{"formula": "Y2ScPt6Pd3 intermetallic", "sg": "C2/m, monoclinic", "case": "-1.5% isotropic strain within the (010) plane", "xc": "PBEsol", "cell volume per atom [Å³ per atom]": 16.0}
{"formula": "La2NiP2", "sg": "I4/mmm", "case": "-1.5% biaxial strain in the (100) plane", "xc": "HSE06", "min. optical phonon freq. at Γ (imag. as negative) [cm-1]": 62.78}
{"formula": "barium hafnium tin oxide Ba3HfSn2O9", "sg": "P-3m1, trigonal", "xc": "PBEsol", "directionally averaged long-wavelength refractive index": 2.161, "ne − no": -0.002}
{"formula": "HgLiFrTeSe", "sg": "C2221, orthorhombic", "xc": "WC", "theoretical minimum direct energy gap [eV]": 0.654}
{"formula": "La2AsTe", "sg": "P4/mmm", "xc": "HISS", "remark": "without LO-TO splitting", "highest optical phonon frequency at Γ [cm-1]": 177}
{"formula": "indium gallium antimonide InGa4Sb5", "sg": "I-4, tetragonal", "xc": "r2SCAN", "theoretical VBM–CBM gap [eV]": 0.30}
{"formula": "gallium aluminum arsenide GaAl2As3", "sg": "I-4m2, tetragonal", "case": "1 GPa", "xc": "GFN1-xTB (tight binding)", "cell volume per atom [Å³ per atom]": 22.1}
{"formula": "copper tin lead sulfide Cu4SnPbS6", "sg": "Cm, monoclinic", "xc": "HSE06", "E_form [eV/atom]": -0.36}
{"formula": "magnesium monosulfide (MgS)", "sg": "F-43m, cubic", "experiment": "MgS (rock salt, Fm-3m): static permittivity 11", "xc": "r2SCAN", "total (electronic + ionic) dielectric constant": 6.2}
{"formula": "TiTaCN", "sg": "R-3m", "xc": "HSE06", "theoretical VBM–CBM gap [eV]": 0.00}
{"formula": "TaMoCo2 intermetallic", "sg": "Cmmm, orthorhombic", "xc": "MACE-MPA-0 (machine-learned potential)", "Hill-averaged shear modulus GH [GPa]": 77.69, "E_Hill [GPa]": 209.6, "ν_VRH": 0.349, "speed of sound (longitudinal, polycrystalline) [km s⁻¹]": 5.281, "vt (polycrystal) [km s⁻¹]": 2.542, "θD^el [K]": 356.1}
{"formula": "francium sodium bromide Fr2Na3Br5", "sg": "C2/m, monoclinic", "xc": "PBEsol", "remark": "doubtful", "harmonic mean of the directional hole effective masses [m₀]": 1.350}